Simulation summary

4H-carborundum, Ru substituting for Si (Ru(Si)), 4H polytype, charge -1, spin 1/2, on the hexagonal site of Si, about Cs symmetry, nucleus: C with 3 Si at 1.83 Å and 1 Ru at 2.07 Å, 2.07 Å from the atom with the most spin
functional: r2SCAN on HSE06 geometries
remark: in a test radical the isotropic part was over 25% off the all-electron value
isotropic ¹³C hyperfine coupling a: 21.8 MHz
axial ¹³C hyperfine coupling b (A∥ = a + 2b): 7.56 MHz

C (carbon) (space group Fd-3m, no. 227), B–O defect pair (B(C)–O(C)), charge 0, spin 1/2, about Cs symmetry, nucleus: C with 4 C at 1.53 to 1.54 Å, 3.71 Å from the atom with the most spin, mean of 2 alike
functional: HSE06 hybrid DFT
isotropic ¹³C hyperfine coupling a: 11.2 MHz
axial ¹³C hyperfine coupling b (A∥ = a + 2b): 1.39 MHz
net spin on the atom (in its Voronoi cell): 0.010 electrons
net s spin on the atom (in its PAW sphere): 0.002 electrons
net p spin on the atom (in its PAW sphere): 0.005 electrons